Simulation summary

At the B1WC level, TaNiGa intermetallic (F-43m) ((001) plane strained biaxially by +1%) shows a computed E_g^dir of 0.669 eV, a strain energy of 2.888 meV/atom and an average in-plane stress (σ_xx + σ_yy)/2 (tensile > 0) of 3.397 GPa.

According to DD-PBE0, FrAgCu2Se2 (C2/m) (+2% biaxial strain in the (010) plane, other dimensions held) has a computed E_g^dir of 3.237 eV.

According to hybrid DFT (HSE06), RbNa2BN2 (I4/mmm) (on the lattice of KNa2BN2) has a computed E_g^dir of 3.933 eV.

According to optB86b-vdW, Ge6STe5 (P-3m1) has a computed E_g^dir of 0.280 eV.

At the hybrid DFT (HSE06) level, potassium silver rhodium fluoride (KAg2RhF6) (R-3) shows a computed E_g^dir of 4.019 eV.

At the hybrid DFT (HSE06) level, Al2BAs3 (Imm2) (+1% biaxial strain in the (100) plane, other dimensions held) shows a computed E_g^dir of 1.774 eV, a strain energy of 2.882 meV/atom and an average in-plane stress (σ_xx + σ_yy)/2 (tensile > 0) of 2.338 GPa.

According to r²SCAN-L, magnesium zirconium oxide (Mg2ZrO4) (Pbam) (using the Mg2TiO4 cell parameters) has a computed E_g^dir of 3.790 eV.

At the HSEsol level, platinum cadmium oxide (Pt3CdO6) (Cmmm) shows a computed E_g^dir of 1.173 eV.